Computed values

Within PET-OMAD-S (machine-learned potential), the (001) face of orthorhombic InMgBr3 (space group Pnma, orthorhombic) (22.7 Å thin film) is found to have a specific surface energy of 0.1 J/m².

Within BEEF-vdW, monoclinic Ag5AuY6 (space group P2/m, monoclinic) (remark: doubtful: it includes the strain energy of another functional's geometry) is found to have a heat of formation of -0.4 eV per atom.

Within DFT (PBEsol), orthorhombic Al2Rh3Ir3 (space group Pmmm, orthorhombic) is found to have a mean atomic volume of 14 Å^3/atom.

Se substituting for Si (site 1 of 2) in keatite (SiO2) (space group P43212) (1 in 12) was studied in DFT (r2SCAN), where its lattice constant a equals 7.315 Å and its mean distance between the dopant and its 4 nearest neighbours equals 1.827 Å.

rhombohedral CoMgNa2F6 (space group R3, rhombohedral) was studied in MACE-MPA-0 (machine-learned potential), where its K0 equals 66 GPa.

Within DFT (LDA), orthorhombic Pb3Se2S (space group Cmcm, orthorhombic) is found to have a K0 of 58 GPa.

The (10-11) face of AlB2-type scandium diboride (17.1 Å thin film) was studied in vdW-DF3-opt2 (remark: doubtful: it includes the strain energy of another functional's geometry), where its specific surface energy equals 2.7 J/m².

Within hybrid DFT (HSE06), the (100) surface of TiNbMo5 (space group Fmm2) (7.9 Å film) is found to have a calculated Eg of 0.0 eV.

orthorhombic MnMoV5Nb (space group Amm2, orthorhombic) was studied in SevenNet-0 (machine-learned potential), where its mean atomic volume equals 14 Å^3/atom.

Within DFT (PBEsol), substitutional Zn on the Ga site in rhombohedral GaTlF6 (space group R-3, rhombohedral) (1 in every 4 substituted) is found to have a ΔE_sub of 4.1 eV.

Within optB86b-vdW, monoclinic SnCdAt4 (space group P21/m, monoclinic) (remark: doubtful: it includes the strain energy of another functional's geometry) is found to have a formation energy referenced to the R-3m phases of CdAt2 and SnAt2 of 8.241 meV per atom.

Within rev-vdW-DF2, tetragonal BiAl2Pd9 (space group P4/mmm, tetragonal) is found to have an electronic density of states near the Fermi level (within about 0.4 eV) of 0.577 states/eV per atom.